Within PBEsol, Lu₂AsPO₈ in I4̄m2 (+1.6% biaxial strain in the (100) plane) is found to have a calculated band gap of 3.98 eV.
ordered Ta₀.₅Nb₀.₅P in P6̄m2 (at 8 GPa) was studied in r2SCAN+rVV10, where its lowest optical phonon at the zone centre (negative if imaginary) equals 197.4 cm⁻¹.
Within PW91, a freestanding sheet of HgBiSe₂S is found to have an ionization energy of 5.32 eV.
spinel Sn3N4 in Fd-3m was studied in PBE, where its volume equals 13.6 Å³/atom.
ordered Zr₀.₇₅Ti₀.₂₅N in P4/mmm (+1.5% biaxial strain in the (001) plane) was studied in PBE, where its lowest optical phonon at the zone centre (negative if imaginary) equals 135.3 cm⁻¹.
Mg₂LaPO₂ in I4/mmm was studied in LDA (remark: doubtful: it includes the strain energy of another functional's geometry), where its formation energy equals -2.14 eV/atom.
Na₄H₃F in Pm3̄m was studied in PBEsol, where its lattice constant a equals 4.746 Å, its density equals 1.771 g/cm³, its mean distance to the nearest neighbour equals 2.373 Å, its shortest distance from H to its first shell of neighbours equals 2.373 Å and its longest distance from H to its first shell of neighbours equals 2.373 Å.
Within r2SCAN+rVV10, PbPt₃S₄Se₄ in P2/m (remark: doubtful: it includes the strain energy of another functional's geometry) is found to have a formation energy of -0.33 eV/atom.